Computed values

| Compound | Space group | System | Theory | Result |
|---|---|---|---|---|
| SrCaMgPSb | Cmc21 | - | HSE06 | theoretical largest gap near EF 1.466 eV; theoretical electronic gap between occupied and empty levels 1.466 eV |
| BaSi4O9 | P-6c2 | substitutional Ge on the O site (Ge_O) (2-fold site), 1/18 substitution | HSE06 | theoretical largest gap near EF 2.633 eV; theoretical electronic gap between occupied and empty levels 2.633 eV |
| HfTi7Al2N6 | P3m1 | - | PBEsol | formation energy -1.6 eV atom⁻¹ |
| Y3PdZn3Si2 | P-62m | (10-10) facet, film thickness 11.7 Å | HSE06 | theoretical electronic band gap 0.0 eV |